Simulation summary

At the HSE06 level, O vacancy with 2 added H atoms near the amorphous SiO2/amorphous InGaZnO4 interface (z = 3.3 Å into amorphous InGaZnO4, with z = 0 at interface 1) (remark: one site in one model; includes a wider rearrangement of the stack; a lower structure may be missing; the passivant doesn't stay bonded at the defect; an unsure charge correction; not checked against measurements) shows a ΔE of the passivation reaction with H2 molecules as reference, EF = midgap of a-InGaZnO4 (ΔE < 0 exothermic) of -3.29 eV.